Computed values

At the HISS + transition-state theory with r2SCAN prefactors level, (O2)_i in a-InGaZnO4 (mean of void-adjacent sites) (remark: a learned potential made the glass; not checked against measurements; it may sooner change its charge at most sites; a lower hop is often missed; one hop doesn't show how mobile it is) shows a log10 rate of the lowest-barrier O2 diffusion hop, in s⁻¹, charge state 0, T = 100 °C of -17.2, a log10 rate of the lowest-barrier O2 diffusion hop, in s⁻¹, charge state 0, T = 250 °C of -8.8 and a log10 rate of the lowest-barrier O2 diffusion hop, in s⁻¹, charge state 0, T = 400 °C of -4.1.